[RPBE//rev-vdW-DF2] adsorbed SiHCl3 on Si-terminated TaSi2(10-12) carrying 15.7 pre-adsorbed F per nm², slab cell with a surface area of 1.53 nm² (remark: the same calculation in rev-vdW-DF2 missed its lab check on clean surfaces; the surface itself rearranges; the layer rearranges into a lower form than its reference; the layer has a lower arrangement that the search missed; the search may have missed a lower arrangement of the layer; may include a further rebuilding of the surface): Ead (negative = bound) = 0.17 eV
[PBEsol ΔSCF on r2SCAN+rVV10 geometries] Si(100)-(2×1), with one OH and one H on each dimer, and every OH on the same side of the row, I atom (bonded to Ti; one of 4 alike) of intact adsorbed TiI4, coverage 0.85 per nm² (remark: its lab check passed, but had no case like this; the surface is metastable, as it has a lower form; less sure, as electrons probably drifted into a level that the hole pulls down): I 3d5/2 binding energy (referenced to the vacuum level of the adsorbate-free surface, calibrated to one measured line) = 624.13 eV
[RPBE//rev-vdW-DF2] Al(C2H5)Cp adsorbed on Al-terminated NiAl(100) (remark: the same calculation in rev-vdW-DF2 missed its lab check; an adsorbate's ring lies on the surface, and has nearly left its metal): formation energy relative to Al(s), CH4(g) and H2(g) = 7.12 eV
[rev-vdW-DF2] AlCl3 on Al-terminated Al3Ta(110) with a preadsorbed N(CH3)2 density of 3.6 × 10¹⁴ cm⁻², slab cell with a surface area of 1.4 nm²: Bader net charge Q_ads = -1.17 e, work function change upon adsorption, ΔΦ = 0.58 eV, highest harmonic wavenumber of the adsorbate = 433 cm-1
[DFT (LDA)] bilayer of GaSe-type GaInTe2 (Te-In-Ga-Te from the bottom) on GaSe-type GaInTe2 (Te-Ga-In-Te from the bottom) sliding from AbbA BccB to AbbA CaaC stacking, site order: bottom to top, uppercase = anion (remark: not checked against measurements): shear domain-wall energy per unit length in the FK model = 0.739 eV/nm, energy per unit length of a tensile strain soliton (FK model) = 1.205 eV/nm, width of a tensile stacking boundary according to the Frenkel-Kontorova model = 5.51 nm
[DFT-PBEsol] α-cristobalite SiO2(101) surface with 4.9 single silanol groups per nm², band of the Si-O stretch of OH bonded to Si (mixed with the motion of the slab's own bonds; the higher in wavenumber of 2 such; one mode per cell) at the reacting site after the step O-HfI3* + H2S → O-HfI2(SH)* + HI (earlier: HfI4 binds at O-H and loses I as HI), 1.6 nm² per periodic cell (remark: the product may have lower forms): mean bond distance of the stretching bonds = 1.619 Å
[harmonic transition-state theory on RPBE//rev-vdW-DF2] the reaction CH3CH* → CH3* + CH* on Al-terminated D023-ZrAl3(110): log₁₀ of the forward rate constant kf (s⁻¹) at 200 °C = -6.7, log₁₀ of the forward rate constant kf (s⁻¹) at 300 °C = -3.2, log₁₀ of the forward rate constant kf (s⁻¹) at 400 °C = -0.7, log10 of the backward rate constant in site⁻¹ s⁻¹ at 300 °C and unit coverages = -2.7
[LAK] Nb_Hf substitution in amorphous HfO2 and amorphous SiO2 stacked between TiN(001) electrodes with 1.7 more O atoms per nm², interface 1 (electrode/a-HfO2), 2.6 Å from the electrode's outer plane, site bound to 1 N + 6 O, 8.6×10¹³ /cm² (remark: one site in one model; only its sign was checked against measurements): electron barrier shift (positive for an increase in effective work function) = 0.01 eV
[DFT-HSE06] bixbyite In2O3 (No. 206), complex formed by Ti on the In site and a missing O atom, In sublattice position coordinated by 6 O atoms, mean separation 2.19 Å, total spin magnetization 1 μB (charge state +2), 0 μB (charge state +1), metastable state of the +1 defect (remark: a lower state was found; one charge is never the lowest (negative U); the pair isn't bound at some charges; from an extrapolated curve; such values missed their lab check): relaxation energy in charge state +1, from the equilibrium geometry of charge state +2 = 0.56 eV, Huang–Rhys factor in charge state +1, starting from the geometry of charge state +2 = 30
[optB86b-vdW on r2SCAN geometries] MoC (P-6m2), Ir migration by the vacancy mechanism, on Mo's site, paired with a vacancy of Mo (remark: not checked against measurements; activation energies built on it missed their lab check): Em along [001] = 3.56 eV, upper-bound activation energy for migration in three dimensions = 3.88 eV, energy of the highest solute–vacancy exchange transition state above the lowest-energy solute–vacancy pair = 1.87 eV
[rev-vdW-DF2] β-Si3N4(0001) with 6.0 NH2 and 6.0 NH per nm², band of the bend of CH bonded to two C and Hf (mixed with the C-C stretch of CH bonded to two C and Hf; C-C stretch of CH3 bonded to C; the highest in wavenumber of 5 such; one mode per cell) at the reacting site after the step N-H* + Hf(MeCp)2Me(OMe) → N-Hf(MeCp)2(OMe)* + CH4, 1.5 nm² cell (remark: not checked against measurements; the product may have lower forms): IR intensity per cell with the field normal to the surface = 0.6 km/mol
[RPBE//rev-vdW-DF2] HCl adsorbed on Si-terminated PtSi(011) (b < a < c) precovered with 10.1 F nm⁻², slab cell with a surface area of 1.58 nm² (remark: the same calculation in rev-vdW-DF2 missed its lab check on clean surfaces; the surface itself rearranges; the layer rearranges into a lower form than its reference; an adsorbed state may be short-lived; the layer has a lower arrangement that the search missed; may include a further rebuilding of the surface): Ead (negative = bound) = 0.03 eV, ΔE_ads relative to the clean surface (positive = weaker adsorption) = -0.02 eV
[PBEsol on r2SCAN geometries] Al2Au (No. 225), Cr impurity, element-rich limits at μi = μi(pure element) or where a vacancy formation energy reaches zero, other compounds neglected (remark: the same calculation in r2SCAN missed its lab check): equilibrium activation energy Q for diffusion via Al vacancies in the Au-rich limit, measured from its lowest-energy site = 2.19 eV, activation energy for Al-vacancy-mediated diffusion at equilibrium under Al-rich conditions, referenced to the most stable site = 2.87 eV
[ωB97X-D3(BJ)] reaction intermediate of IrCl(CO)3(g) + SiH2Cl2(g) → Ir(SiHCl2)(CO)3(g) + HCl(g), singlet state, reacting bonds present: old Ir–Cl and new Ir–Si only: entropy difference ΔS vs. free reactants (298 K, 1 bar) = -174.0 J/(mol K), Ir–H bond length (additional bond between the reactants) = 1.61 Å, Mayer bond order of the additional Ir–H bond between the two reactants = 0.77, Cl–Si bond length (additional bond between the reactants) = 4.78 Å, Mayer bond order of the additional Cl–Si bond between the two reactants = 0.12, sum of Hirshfeld charges on the atoms of the first reactant = 0.16 e
[DFT-r2SCAN] a-In-Ga-O (cation ratio In:Ga = 2:1), Ga atom (bonded to 5 O; 3.99 Å from the defect) at interstitial H (charge +1; as a hydroxyl; nearest metals In at 2.6 Å, In at 2.6 Å, In at 2.8 Å, Ga at 2.8 Å and Ga at 3.0 Å) (remark: such values missed their lab check; a learned potential made the glass; the sign means little, as η is near 1): C_Q(⁷¹Ga) = 11.7 MHz, EFG tensor asymmetry = 0.96
[DFT-r2SCAN] Ga2O3 with an amorphous structure, Ga atom (bonded to 5 O; 2.14 Å from the defect) at an O vacancy (charge +2; the missing O was bonded to 3 Ga; nearest metals Ga at 1.8 Å, Ga at 2.1 Å, Ga at 2.4 Å, Ga at 2.8 Å and Ga at 3.3 Å) (remark: not checked against measurements; a learned potential made the glass; the structure isn't a minimum in HSE06; includes a lasting rearrangement of the glass; without the cell's charged background, about 0.2 eV higher per unit of positive charge; with the core hole its sign may differ): initial-state chemical shift of the Ga 1s binding energy from its mean in the defect-free film = 0.15 eV, initial-state contribution to the Ga 1s binding energy shift, referenced to the same atom with no defect present = 0.12 eV